Holes in BaYGaS4 (P21/m) was studied in HSE06 + SOC, where its Seebeck coefficient α for a doping density of 1e+18/cm³ at 900 K equals 683 uV/K, its Seebeck coefficient α for a doping density of 1e+19/cm³ at 900 K equals 484 uV/K, its Seebeck coefficient α for a doping density of 1e+20/cm³ at 900 K equals 288 uV/K and its Seebeck coefficient α for a doping density of 1e+21/cm³ at 900 K equals 99 uV/K.

I1 S8 Si2 Tb3 (C2/c) was studied in r2SCAN meta-GGA, where its rms atomic displacement of terbium per Cartesian direction at 0 K equals 0.038 angstrom, its rms atomic displacement of silicon per Cartesian direction at 0 K equals 0.047 angstrom, its rms atomic displacement of sulfur per Cartesian direction at 0 K equals 0.053 angstrom and its rms atomic displacement of iodine per Cartesian direction at 0 K equals 0.046 angstrom.